First-principles data

formula	symmetry	functional	calculated VBM–CBM gap [eV]
orthorhombic ordered AgCl0.6Br0.4	Immm	HSE06@PBE	2.12